Simulation summary

Crystal, Symmetry, Case, Functional, Remark, Result
ordered W0.5Mo0.5Al (110) surface, P4mm, 9.1 Å thick film, hybrid DFT (HSE06), doubtful: it includes the strain energy of another functional's geometry, surface energy 2.11 J/m²
Sr2SbBr, I4_1/amd, -, SevenNet-0 (machine-learned potential), -, bulk modulus 43 GPa
hexagonal hafnium diboride, -, "substitutional Al on the Hf site (Al_Hf), 12.5% Al-doped", hybrid DFT (HSE06), -, density of states within about 0.4 eV of the Fermi level 0.073 states/eV per atom
Ta4Nb3W, P4/mmm, "neutral vacancy on the Ta sublattice (V_Ta) (14-fold site), 32-atom simulation cell, with respect to the elemental phases", PET-OMat-S (machine-learned potential), -, formation energy 3.69 eV
BeAg2SnS4, I-42m, -, HISS, -, calculated band gap 2.00 eV
Al4Ti3O12, R-3, -, hybrid DFT (HSE06), -, lattice constant a 4.837 Å; lattice constant c 26.09 Å; density 4.180 g/cm³; mean distance to the nearest neighbour 1.864 Å; mean distance from Ti to its 6 nearest neighbours 1.965 Å
CaMgCu2P2 (11-20) surface, P-3m1, 7.9 Å thick film, DFT (r2SCAN), -, mean distance to the nearest neighbour 2.454 Å; distance between the film's outermost nuclei 6.053 Å; shortest distance between two atoms 2.297 Å
SrAgF4, I4/mcm, -, DFT (r2SCAN), -, density of states within about 0.4 eV of the Fermi level 0.452 states/eV per atom
US2O9, P-1, "substitutional N on the O site (N_O) (site 1 of 9), 1-in-18 replacement", N12, doubtful: it includes the strain energy of another functional's geometry, substitution energy 4.91 eV
CoNiZnGe, F-43m, "neutral vacancy on the Zn sublattice (V_Zn), supercell of 32 atoms", DFT (r2SCAN), -, mean outward shift of the defect site's first shell of neighbours -0.010 Å; largest shift of a host atom 0.058 Å
Ti2Pd9Ge, P4/mmm, "neutral vacancy on the Ge sublattice (V_Ge), 48-atom simulation cell, with respect to the elemental phases", DFT (PBEsol), -, formation energy 2.40 eV
CdSnO3, R3c, "(11-20) surface, 11.1 Å film", HISS+SOC, -, ionization potential 8.09 eV
TiIr2Ga (100) surface, I4/mmm, 4.1 Å thick film, hybrid DFT (HSE06), -, work function 4.15 eV
Y4Zn3Al, Pmmm, "Zr substituting for Y (next to 2 Al and 6 Zn), 1 in 16", DFT (r2SCAN), -, lattice constant a 3.559 Å; lattice constant b 5.037 Å; lattice constant c 10.07 Å; mean distance from the doped site to its 8 nearest neighbours 2.958 Å; change in volume per atom -1.443 %
Cd2ZnS2Te (11-20) surface, P3m1, 10.4 Å thick film, hybrid DFT (HSE06), -, calculated band gap 1.87 eV
MnCoPt4Ni8, P-1, -, DFT (r2SCAN), -, density of states within about 0.4 eV of the Fermi level 0.916 states/eV per atom; spin polarisation near the Fermi level -64.52 %; largest spin moment on one atom 3.911 μB; energy of mixing from CoPt2Ni4 and MnPt2Ni4 in the C2/m structure -8.823 meV/atom
MgPb4S4Se (010) surface, C2/m, 8.2 Å thick film, DFT (r2SCAN), -, electron affinity 3.14 eV
CsSrBi, P4/nmm, -, DFT (PBEsol), -, elastic constant C33 24.63 GPa; elastic constant C44 4.84 GPa; Poisson's ratio (Hill average) 0.287; longitudinal speed of sound in a polycrystal 2.240 km/s; transverse speed of sound in a polycrystal 1.225 km/s; elastic Debye temperature 111.6 K
Bi2VSbO8, I-4, -, vdW-DF3-opt1, -, hole mass (harmonic mean over directions) 1.241 m_e
CaY2Se4 (110) surface, Imma, 11.6 Å thick film, hybrid DFT (HSE06), -, ionization potential 5.81 eV
Sr2CuSi (11-20) surface, R3m, 4.2 Å thick film, DFT (r2SCAN), -, surface energy 0.70 J/m²
Ag6Al5, Cm, "substitutional Ge on the Al site (Ge_Al) (next to 4 Ag and 8 Al), 1-in-15 replacement", DFT (LDA), doubtful: it includes the strain energy of another functional's geometry, substitution energy 0.47 eV
MgNi2O5, C222_1, "neutral vacancy on the O sublattice (V_O) (next to 2 Mg and 2 Ni), supercell of 32 atoms", DFT (r2SCAN), -, mean outward shift of the defect site's first shell of neighbours 0.030 Å; largest shift of a host atom 0.616 Å
La6In2Sb (10-10) surface, P-62m, 22.6 Å thick film, DFT (r2SCAN), -, density of states within about 0.2 eV of the Fermi level 1.355 states/eV per atom